Simulation summary

According to r2SCAN ΔSCF on r2SCAN+rVV10 geometries, a surface Hf atom (bonded to 7 O; 1.5 Å below the surface's top heavy atom; one of 4 alike) of hydroxylated m-HfO$_{2}$(001) at a bridging OH coverage of 7.6 nm⁻² (remark: its lab check passed, but had no case like this; less sure for a transition metal in a compound) has a core-level Hf 4f7/2 binding-energy shift (relative to the substrate's own line) of 0.15 eV, an initial-state part of the Hf 4f7/2 shift (relative to the substrate's own line) of -0.04 eV and a final-state (screening) part of the Hf 4f7/2 shift (relative to the substrate's own line) of 0.19 eV.